Calculated properties

vdW-DF2 run on Pt2In3 (space group P-3m1) finished: D(E) averaged from about 0.2 eV below to about 0.2 eV above EF = 0.353 states/eV per atom
DFT-r2SCAN run on Al2 Ga3 N4 P1 (space group #160), -1.2% [0001] uniaxial strain finished: D(E) averaged from about 0.2 eV below to about 0.2 eV above EF = 0.052 states/eV per atom, E(ε) − E(0) = 1.938 meV per atom, axial stress under uniaxial loading (tensile positive) = -3.852 GPa
DFT-r2SCAN run on Al1 Fe2 Mn1 (space group #123) finished: D(E) averaged from about 0.2 eV below to about 0.2 eV above EF = 0.588 states/eV per atom, mean carrier speed at the Fermi energy = 2.652 10⁵ m/s, spin polarization near EF = -67.76 %, largest atomic spin magnetic moment = 3.164 μB
revTPSS run on Co1 Mo2 (space group #140), -2.25% [110] uniaxial strain finished: D(E) averaged from about 0.2 eV below to about 0.2 eV above EF = 1.086 states/eV per atom
DFT-PBEsol run on Pt5CuP (space group P4/mmm), -0.75% biaxial strain in the (001) plane finished: D(E) averaged from about 0.2 eV below to about 0.2 eV above EF = 0.744 states/eV per atom, E(ε) − E(0) = 1.727 meV per atom, direction-averaged in-plane stress σip (positive for tension) = -2.688 GPa
MS-PBEl run on Au5 Co1 Fe1 Pt1 (space group #25) finished: D(E) averaged from about 0.2 eV below to about 0.2 eV above EF = 0.485 states/eV per atom, spin polarization near EF = -47.03 %, largest atomic spin magnetic moment = 3.153 μB
DFT-r2SCAN run on Ag2 Co3 Rh1 (space group #38) finished: D(E) averaged from about 0.2 eV below to about 0.2 eV above EF = 0.621 states/eV per atom, spin polarization near EF = -48.78 %, largest atomic spin magnetic moment = 2.131 μB
DFT-PBEsol run on Mn (space group #223) finished: D(E) averaged from about 0.2 eV below to about 0.2 eV above EF = 1.688 states/eV per atom
DFT (LDA) run on Fe2Ir4Au3 (space group C2/m) finished: D(E) averaged from about 0.2 eV below to about 0.2 eV above EF = 1.186 states/eV per atom, spin polarization near EF = 12.48 %, largest atomic spin magnetic moment = 2.623 μB
DFT-r2SCAN run on UCoGa5 (space group P4/mmm), +3% uniaxial strain along [001], other dimensions held finished: D(E) averaged from about 0.2 eV below to about 0.2 eV above EF = 0.542 states/eV per atom, E(ε) − E(0) = 9.750 meV per atom, axial stress under uniaxial loading (tensile positive) = 5.985 GPa
WC run on Al4 Ge2 Ni1 Y1 (space group #166) finished: D(E) averaged from about 0.2 eV below to about 0.2 eV above EF = 0.207 states/eV per atom
MS-PBEl run on Cd1 Pb2 Te3 (space group #139), same cell size and shape as Hg2CdTe3 finished: D(E) averaged from about 0.2 eV below to about 0.2 eV above EF = 0.190 states/eV per atom
DFT-PBEsol run on Nb4 Ta1 (space group #87) finished: D(E) averaged from about 0.2 eV below to about 0.2 eV above EF = 1.436 states/eV per atom
DFT-PBEsol run on Ag1 Cu5 P1 (space group #123), [110], [001] shear strain component = +6.75% finished: D(E) averaged from about 0.2 eV below to about 0.2 eV above EF = 0.343 states/eV per atom, E(ε) − E(0) = 7.968 meV per atom, shear stress τ = 2.884 GPa
DFT-r2SCAN run on Au3 V2 Zn1 (space group #123) (remark: not the ground state; doubtful) finished: D(E) averaged from about 0.2 eV below to about 0.2 eV above EF = 0.862 states/eV per atom
DFT-r2SCAN run on Au5 Pt1 (space group #189) finished: D(E) averaged from about 0.2 eV below to about 0.2 eV above EF = 0.312 states/eV per atom
DFT-PBEsol run on Cd7Cu (space group Fmmm) finished: D(E) averaged from about 0.2 eV below to about 0.2 eV above EF = 0.327 states/eV per atom
rMS-RPBEl run on LiS8 (space group Cm) (remark: doubtful: the average over energy may be far from the value at the Fermi level itself, and can even change the other way) finished: D(E) averaged from about 0.2 eV below to about 0.2 eV above EF = 0.186 states/eV per atom
PBEsol+SOC run on Fe1 Mg2 N1 Pd1 (space group #123) finished: D(E) averaged from about 0.2 eV below to about 0.2 eV above EF = 0.481 states/eV per atom, largest atomic spin magnetic moment = 0.167 μB, max. abs. orbital moment on a single atom = 0.006 μB
DFT-r2SCAN run on Fe3 Ni5 Pt2 (space group #156) finished: D(E) averaged from about 0.2 eV below to about 0.2 eV above EF = 0.995 states/eV per atom, spin polarization near EF = -70.14 %, largest atomic spin magnetic moment = 2.910 μB
DFT-r2SCAN run on As2 Hf1 Pb2 Zr3 (space group #156), same cell size and shape as HfZr3Sb2As2 finished: D(E) averaged from about 0.2 eV below to about 0.2 eV above EF = 0.780 states/eV per atom, arithmetic mean of the Voigt and Reuss shear moduli = 34.24 GPa, Young's modulus (Voigt–Reuss–Hill average) = 93.67 GPa, C11 = 126.2 GPa, C12 = 104.8 GPa, C13 = 114.3 GPa
DFT (LDA) run on Ag3 Hg1 Se2 (space group #155) finished: D(E) averaged from about 0.2 eV below to about 0.2 eV above EF = 0.155 states/eV per atom
WC run on Au1 Cu2 Sc4 Zn1 (space group #166) finished: D(E) averaged from about 0.2 eV below to about 0.2 eV above EF = 0.780 states/eV per atom
DFT-HSE06 run on Al6 Cu1 Ni3 (space group #156) finished: D(E) averaged from about 0.2 eV below to about 0.2 eV above EF = 0.181 states/eV per atom
r2SCAN+SOC run on Ge1 Mo3 Nb3 Pb1 (space group #146), uniaxial ε_[0001] = +3%, ε⊥ = 0 finished: D(E) averaged from about 0.2 eV below to about 0.2 eV above EF = 0.434 states/eV per atom
DFT-r2SCAN run on Hf5ZrC2P2 (space group Amm2) finished: D(E) averaged from about 0.2 eV below to about 0.2 eV above EF = 0.331 states/eV per atom
rMS-RPBEl run on YFeGa (space group P4/nmm), +2% biaxial strain in the (110) plane, other dimensions held finished: D(E) averaged from about 0.2 eV below to about 0.2 eV above EF = 0.599 states/eV per atom, E(ε) − E(0) = 9.077 meV per atom, direction-averaged in-plane stress σip (positive for tension) = 3.874 GPa
rMS-RPBEl run on AuSn (space group P21/m) finished: D(E) averaged from about 0.2 eV below to about 0.2 eV above EF = 0.404 states/eV per atom, mean carrier speed at the Fermi energy = 9.893 10⁵ m/s
LDA+SOC run on C2 Ga1 Nb4 P1 (space group #187), pressurized to 1.5 GPa finished: D(E) averaged from about 0.2 eV below to about 0.2 eV above EF = 0.374 states/eV per atom
BLYP run on C54 TiSi2 finished: D(E) averaged from about 0.2 eV below to about 0.2 eV above EF = 0.394 states/eV per atom
r2SCAN-L run on Ag1 Pd5 (space group #12), +1% isotropic strain within the (001) plane finished: D(E) averaged from about 0.2 eV below to about 0.2 eV above EF = 1.703 states/eV per atom
DFT (LDA) run on Cd2 Fe3 Ga1 (space group #123) (remark: doubtful: it relaxed to a cell whose proportions differ from the given one's by over 8%) finished: D(E) averaged from about 0.2 eV below to about 0.2 eV above EF = 0.932 states/eV per atom, spin polarization near EF = -67.94 %, largest atomic spin magnetic moment = 2.469 μB, E_MCA (positive: easy axis, negative: easy plane) = 0.000 meV per atom, MAE density (easy axis if positive) = -0.006 MJ/m³, orbital part of the moment on the most strongly magnetic element = 0.076 μB